ordered Sn₀.₅Ge₀.₅O₂ in #14, -1.6% biaxial strain parallel to (001) / PET-MAD-S 1.6 (machine-learned potential) (remark: without LO-TO splitting) / highest zone-center phonon: 774 cm-1